According to LC-ωPBE-D3(BJ)/SMD//B3LYP-D4 with no outer waters, the aqueous conversion of [Zr(C2H4NO2)(OH)2(H2O)3]⁺ (pentagonal bipyramidal, singlet, ligand bound by 1 amine N and 1 carboxyl O) to [Zr(C2H5NO2)(OH)3(H2O)2]⁺ (octahedral, singlet, ligand bound by 1 carboxyl O, protonated at amine N) (balanced by liquid water; ligand, in any protonation state: glycinate) (remark: not checked against measurements) has a standard Gibbs energy change at 25 °C of 0.4 kJ mol⁻¹. According to ωB97M-V/SMD//B3LYP-D4 with no outer waters, the aqueous conversion of [Ga(C5H10NO2S)(H2O)4]²⁺ (octahedral, singlet, ligand bound by 1 amine N and 1 carboxyl O) to [Ga(C5H10NO2S)(H2O)3]²⁺ (octahedral, singlet, ligand bound by 1 amine N, 1 carboxyl O and 1 thioether S) (balanced by liquid water; ligand, in any protonation state: L-methioninate) (remark: not checked against measurements) has a standard Gibbs energy change at 25 °C of 2.8 kJ mol⁻¹. According to ωB97M-V/SMD//B3LYP-D4 with 12 explicit outer waters and a learned potential's vibrations, the aqueous conversion of [Ir(C2H7NO)(H2O)4]³⁺ (octahedral, singlet, ligand bound by 1 alcohol OH and 1 amine N, protonated at coordinated alcohol O) to [Ir(C2H7NO)(H2O)5]³⁺ (octahedral, singlet, ligand bound by 1 amine N, protonated at alcohol O) (balanced by liquid water; ligand, in any protonation state: ethanolamine) (remark: not checked against measurements; unsure by about 10 kJ/mol) has a standard Gibbs energy change at 25 °C of 4.0 kJ mol⁻¹. According to LC-ωPBE-D3(BJ)/SMD//B3LYP-D4 with no outer waters, the aqueous conversion of [Zn(C2H3O2)3(H2O)3]⁻ (octahedral, singlet, ligand bound by 3 carboxyl O) to [Zn(C2H3O2)3(H2O)2]⁻ (trigonal bipyramidal, singlet, ligand bound by 3 carboxyl O) (balanced by liquid water; ligand, in any protonation state: acetate) (remark: not checked against measurements) has a standard Gibbs energy change at 25 °C of -16.1 kJ mol⁻¹. At the ωB97M-V/SMD//B3LYP-D4 with no outer waters level, the aqueous conversion of [Ti(C2O4)2(OH)(H2O)]⁻ (distorted octahedral, singlet, ligand bound by 4 carboxyl O) to [Ti(C2O4)2(OH)(H2O)2]⁻ (pentagonal bipyramidal, singlet, ligand bound by 4 carboxyl O) (balanced by liquid water; ligand, in any protonation state: oxalate) (remark: not checked against measurements) shows a standard Gibbs energy change at 25 °C of 21.9 kJ mol⁻¹. At the r2SCAN-D4/SMD//B3LYP-D4 with no outer waters level, the aqueous conversion of [Ce(C2H5O7P2)(H2O)6] (dodecahedral, doublet, ligand bound by 2 phosphoryl O, protonated at alcohol O and phosphoryl O) to [Ce(C2H5O7P2)(H2O)5] (capped trigonal prismatic, doublet, ligand bound by 2 phosphoryl O, protonated at alcohol O and phosphoryl O) (balanced by liquid water; ligand, in any protonation state: 1-hydroxyethane-1,1-diphosphonate) (remark: not checked against measurements; Ce's f orbital was held fixed, which can move it by several kJ/mol) shows a standard Gibbs energy change at 25 °C of 5.5 kJ mol⁻¹. At the r2SCAN-D4/SMD//B3LYP-D4 with no outer waters level, the aqueous conversion of [Ga(C3H4N2)2(OH)(H2O)3]²⁺ (octahedral, singlet, ligand bound by 2 ring N, protonated at ring N ×2) to [Ga(C3H4N2)2(OH)(H2O)2]²⁺ (trigonal bipyramidal, singlet, ligand bound by 2 ring N, protonated at ring N ×2) (balanced by liquid water; ligand, in any protonation state: imidazole) (remark: not checked against measurements) shows a standard Gibbs energy change at 25 °C of 5.9 kJ mol⁻¹. At the LC-ωPBE-D3(BJ)/SMD//B3LYP-D4 with no outer waters level, the aqueous conversion of [MoO(HPO4)(H2O)4] (distorted octahedral, singlet, ligand bound by 1 phosphoryl O, protonated at phosphoryl O) to [Mo(HPO4)(OH)2(H2O)3] (octahedral, triplet, ligand bound by 1 phosphoryl O, protonated at phosphoryl O) (balanced by liquid water; ligand, in any protonation state: phosphate) (remark: not checked against measurements) shows a standard Gibbs energy change at 25 °C of -20.0 kJ mol⁻¹. At the r2SCAN-D4/SMD//B3LYP-D4 with no outer waters level, the aqueous conversion of [Fe(C7H5O2)(H2O)5]²⁺ (octahedral, sextet, ligand bound by 1 carboxyl O) to [Fe(C7H6O2)(OH)(H2O)4]²⁺ (octahedral, sextet, ligand bound by 1 carboxyl O, protonated at carboxyl O) (balanced by liquid water; ligand, in any protonation state: benzoate) (remark: not checked against measurements) shows a standard Gibbs energy change at 25 °C of 1.3 kJ mol⁻¹. According to r2SCAN-D4/SMD//B3LYP-D4 with no outer waters, the aqueous conversion of [Zr(C9H6NO)(OH)(H2O)4]²⁺ (distorted pentagonal bipyramidal, singlet, ligand bound by 1 phenolic O and 1 ring N) to [Zr(C9H7NO)(OH)2(H2O)3]²⁺ (octahedral, singlet, ligand bound by 1 phenolic O, protonated at ring N) (balanced by liquid water; ligand, in any protonation state: 8-hydroxyquinolinate) (remark: not checked against measurements) has a standard Gibbs energy change at 25 °C of -5.4 kJ mol⁻¹. According to PBE0-D3(BJ)/SMD//B3LYP-D4 with no outer waters, the aqueous conversion of [TiO(C4H6O5)(H2O)4]²⁺ (distorted octahedral, singlet, ligand bound by 1 carboxyl O, protonated at alcohol O and carboxyl O ×2) to [Ti(C4H4O5)(H2O)4]²⁺ (octahedral, singlet, ligand bound by 1 alcohol O and 1 carboxyl O, protonated at carboxyl O) (balanced by liquid water; ligand, in any protonation state: L-malate) (remark: not checked against measurements) has a standard Gibbs energy change at 25 °C of -16.3 kJ mol⁻¹. At the PBE0-D3(BJ)/SMD//B3LYP-D4 with no outer waters level, the aqueous conversion of [Co(C3H4N2)2(OH)(H2O)2]⁺ (trigonal bipyramidal, quartet, ligand bound by 2 ring N, protonated at ring N ×2) to [Co(C3H4N2)2(OH)(H2O)]⁺ (tetrahedral, quartet, ligand bound by 2 ring N, protonated at ring N ×2) (balanced by liquid water; ligand, in any protonation state: imidazole) (remark: not checked against measurements) shows a standard Gibbs energy change at 25 °C of -13.0 kJ mol⁻¹.